Calculated properties

1. terbium phosphate in I4_1/amd: HSE06+D3 static dielectric constant 8.2 [lab value: static permittivity 8.5 (ceramic, microwave frequency)]